Task: estimate the TPSS result for Si-XII (remark: doubtful: it includes the strain energy of another functional's geometry).
Answer: total energy per atom referenced to the hexagonal diamond (lonsdaleite) phase 122.5 meV per atom

Task: estimate the Tersoff (force field) result for Ge (space group #206).
Answer: total energy per atom referenced to the hexagonal diamond (lonsdaleite) phase 262.9 meV per atom